DFT results

Task: estimate the r²SCAN result for interstitial H near the interface of SiO2 on the polar faces of GaN (0.1 Å into the amorphous SiO2 from interface 2, the N face, (000-1), of GaN against SiO2, bonded to 1 N at charge +1, bonded to 1 Si at charge -1) (remark: one site in one model; one charge is only metastable; the same calculation in HSE06 missed its lab check).
Answer: +1/-1 CTL relative to the GaN VBM 2.77 eV

Task: estimate the HSE06 result for an N vacancy near the interface of pseudomorphic Al0.25Ga0.75N on GaN(0001) (6.0 Å into the Al0.25Ga0.75N from interface 1, the Ga face, (0001), of GaN against Al0.25Ga0.75N, at a site bonded to 1 Al + 3 Ga) (remark: one site in one model; this method missed its lab check).
Answer: +3/+1 CTL relative to the GaN VBM 0.62 eV, thermodynamic transition level (+3/+1), energy below the conduction band edge of GaN 2.59 eV, +3/+1 CTL relative to the Al0.25Ga0.75N VBM 0.78 eV and thermodynamic transition level (+3/+1), energy below the conduction band edge of Al0.25Ga0.75N 2.93 eV

Q: What does TASK give for near-interface N vacancy in Al2O3/GaN(0001) (1.5 Å into the GaN from interface 1, the Ga face, (0001), of GaN against Al2O3, at a site bonded to 4 Ga) (remark: one site in one model; a metastable level in HSE06; the defect moves or rebonds away from this site; includes a wider rearrangement of the stack; the same calculation in HSE06 missed its lab check)?
A: The +2/+1 CTL relative to the GaN VBM is 0.58 eV.

Q: What does r²SCAN give for a silicon dangling bond back-bonded to three nitrogen atoms near the interface of Si3N4 on polar GaN faces (5.1 Å into the amorphous Si3N4 from interface 2, the N face, (000-1), of GaN against Si3N4) (remark: one site in one model; one charge is only metastable; the glass itself may hold the carrier; the same calculation in HSE06 missed its lab check)?
A: The 0/-1 CTL relative to the GaN VBM is 2.40 eV.